At the r²SCAN level, the (101) surface plane of K<sub>2</sub>AgMg<sub>4</sub>Ga<sub>4</sub>NOF<sub>24</sub> [Pm] (remark: perhaps lowered by a distortion) shows a surface energy σ of 0.71 J/m².

According to r2SCAN+rVV10, the (001) surface of SrHfSe3 [Cmcm] has a surface energy σ of 0.75 J/m².

At the r²SCAN level, the (110) surface plane of Nb<sub>6</sub>WBi intermetallic [I4/mmm] shows a surface energy σ of 1.61 J/m².

According to r²SCAN, the (11-26) surface plane of Zr<sub>2</sub>Nb<sub>4</sub>Fe<sub>7</sub> intermetallic [R-3m] has a surface energy σ of 2.48 J/m².

According to r²SCAN, the (-112) surface plane of Ba<sub>6</sub>Bi<sub>2</sub>O<sub>11</sub> (barium bismuth oxide) [P1] (remark: may be polar) has a surface energy σ of 0.75 J/m².

According to r²SCAN, the (001) surface of Cs3NaGe2Si2 [Pnma] has a surface energy σ of 0.19 J/m².

According to r²SCAN, the (100) surface of LiLu(NO3)4 [P1] has a surface energy σ of 0.12 J/m².

At the r²SCAN level, the (301) surface plane of Ge<sub>3</sub>N<sub>4</sub> [Pnma] shows a surface energy σ of 1.24 J/m².

At the r2SCAN+D4 level, the (11-23) surface plane of GaSbPo<sub>2</sub> [R-3m] shows a surface energy σ of 0.39 J/m².

According to r²SCAN, the (100) surface of Nb5MoBiSb [Pmm2] has a surface energy σ of 1.99 J/m².

At the r2SCAN+rVV10 level, the (11-26) surface of LiSbF6 [R-3] shows a surface energy σ of 0.35 J/m².

At the r²SCAN level, the (21-30) surface plane of Zr<sub>3</sub>Rh<sub>2</sub>In<sub>3</sub> intermetallic [P-62m] shows a surface energy σ of 1.61 J/m².

According to r²SCAN, the (10-11) surface plane of YFe<sub>3</sub>Co<sub>2</sub> intermetallic [P6/mmm] has a surface energy σ of 2.14 J/m².

At the r2SCAN+rVV10 level, the (121) surface plane of C<sub>19</sub>N [P-1] (remark: may be polar) shows a surface energy σ of 3.98 J/m².

According to r2SCAN+rVV10, the (100) surface plane of Fr<sub>4</sub>SnTe<sub>4</sub> (francium tin telluride) [P-42<sub>1</sub>c] has a surface energy σ of 0.24 J/m².

At the r2SCAN+rVV10 level, the (110) surface plane of NaAlO<sub>2</sub> (sodium aluminum oxide) [I-42d] shows a surface energy σ of 1.74 J/m².